First-principles data

## UCu5 (space group F-43m), neutral Cu-on-U antisite, 24-atom cell
DFT-HSE06 results
N(E) within ~0.4 eV of EF: 0.352 states/eV per atom
spin polarization near EF: 10.24 %
maximum local spin moment: 1.955 Bohr magnetons

## NbV₂Mo₃Si₂ (space group #5)
r2SCAN+D3(BJ) results
N(E) within ~0.4 eV of EF: 0.451 states/eV per atom
ΔH_mix relative to V₃Mo₃Si₂ (R32) and Nb₃Mo₃Si₂ (R32): 27.33 meV atom⁻¹

## WC-type NbN (space group P-6m2)
SOGGA results
N(E) within ~0.4 eV of EF: 0.158 states/eV per atom

## Ti₉GeTe₁₇ (space group #160)
OFR2 results
N(E) within ~0.4 eV of EF: 0.475 states/eV per atom